Computed values

Compound  System  Functional  Remark  Result
organosilicate glass (SiCOH) with CH3/Si = 2/3 (Si₂₇C₁₈O₄₅H₅₄ model)  reaction Si-O + CH3OH → Si-OCH3 + H-O of one molecule with one Si-O bond, one site selected for a low-lying transition state and product, d(Si–O) = 1.63 Å, ∠Si–O–Si = 126°, attacked Si with 4 O neighbors, leaving O with 2 Si  transition-state theory on r2SCAN+rVV10  not checked against measurements; the glass is a bond-switching model; no tunnelling or back reaction  decadic logarithm of the kinetic prefactor in s⁻¹ with the zero-point vibrational term at 900 °C 12.3
hydrogenated amorphous silicon carbide (SiC:H) with 42% H (modelled as Si40C44H60)  reaction Si-C + H2O → Si-OH + H-C of one molecule with one Si-C bond, at one 1.9 Å bond picked as typical, with the attacked Si bonded to 4 C, and the leaving C to 2 H and 2 Si at angles of 106°, 108° and 109° to the bond  transition-state theory on r2SCAN+rVV10  not checked against measurements; the glass is a bond-switching model; no tunnelling or back reaction  decadic logarithm of the kinetic prefactor in s⁻¹ with the zero-point vibrational term at 900 °C 12.6
B- and P-doped silica glass with B:P:Si = 3:2:14 (simulated as Si₂₈B₆P₄O₇₅)  reaction B-O + H2 → B-H + H-O of one molecule with one B-O bond, at a representative 1.35 Å B–O bond, attacked B coordinated by 3 O, leaving O by 1 B and 1 Si, B–O–Si angle 142°  transition-state theory on r2SCAN+rVV10  not checked against measurements; the glass is a bond-switching model; no tunnelling or back reaction  decadic logarithm of the kinetic prefactor in s⁻¹ with the zero-point vibrational term at 25 °C 10.1; log10 of the first-order rate constant in s⁻¹ at 400 °C for a molecule adjacent to the bond -6.0; log₁₀ of the pseudo-first-order rate constant per bond in s⁻¹, in equilibrium with gas at 1 bar and 400 °C -9.6; decadic logarithm of the kinetic prefactor in s⁻¹ with the zero-point vibrational term at 400 °C 10.2; log10 of the first-order rate constant in s⁻¹ at 900 °C for a molecule adjacent to the bond 0.8; log₁₀ of the pseudo-first-order rate constant per bond in s⁻¹, in equilibrium with gas at 1 bar and 900 °C -2.8
hydrogenated amorphous silicon carbonitride (SiCN:H) with 39% H (modelled as Si36N22C28H54)  reaction Si-CH3 + HCl → Si-Cl + CH4 of one molecule with one Si-CH3 bond, at one 1.87 Å bond picked for a low transition state and for a low product, with the attacked Si bonded to 2 N and 2 C, and the leaving C to 3 H and 1 Si at angles of 110°, 111° and 113° to the bond  transition-state theory on r2SCAN+rVV10  not checked against measurements; the glass is a bond-switching model; the highest of 2 saddles; no tunnelling or back reaction  decadic logarithm of the kinetic prefactor in s⁻¹ with the zero-point vibrational term at 900 °C 13.0